Computed values

Q: What does r2SCAN+rVV10 give for N2H4 adsorbed on fluorinated α-Al2O3(0001), with 15.3 bridging F per nm² (coverage 0.73 per nm², intact)?
A: The shortest nonbonded N···Al distance between adsorbate N and surface Al is 3.12 Å, the largest change in N-H bond length on adsorption is 0.005 Å and the largest change in nitrogen-nitrogen bond length on adsorption is 0.000 Å.